Simulation summary

When a Zn atom (with a share of the trapped electrons; neighbours O at 1.97, 2.12 and 2.18 Å; nearest metal Zn at 2.46 Å; 1.78 Å from the defect) at an O vacancy holding one H (charge -1; as H on metal; the missing O was bonded to 4 Zn; nearest metals Zn at 1.6 Å, Zn at 1.8 Å, Zn at 2.1 Å, Zn at 2.3 Å and Zn at 3.1 Å) in a-Ga-Zn-O (cation ratio Ga:Zn = 1:5) is calculated with LAK ΔSCF on r²SCAN geometries (remark: not checked against measurements; a learned potential made the glass; it may ionize in a larger cell; metals trap two of the electrons, and in HSE06 such forms are almost never as stable as charge +1; without the cell's charged background, about 0.2 eV higher per unit of positive charge), the core-level Zn 2p binding-energy shift (relative to its element's mean in the defect-free film) is 0.20 eV. We ran HSE06 ΔSCF on r²SCAN geometries on a Zn atom (with a share of the trapped electrons; neighbours O at 2.05, 2.14 and 2.26 Å; nearest metal Zn at 2.42 Å; 4.21 Å from the defect) at an O vacancy holding one H (charge -1; as H on metal; the missing O was bonded to 1 Ga and 2 Zn; nearest metals Ga at 1.7 Å, Zn at 2.0 Å, Zn at 2.3 Å, Zn at 2.8 Å and Ga at 3.6 Å) in amorphous Ga-Zn oxide (Ga:Zn = 1:1) (remark: not checked against measurements; a learned potential made the glass; it may ionize in a larger cell; metals trap two of the electrons; without the cell's charged background, about 0.2 eV higher per unit of positive charge) and found that its core-level Zn 2p binding-energy shift (relative to its element's mean in the defect-free film) is -0.34 eV.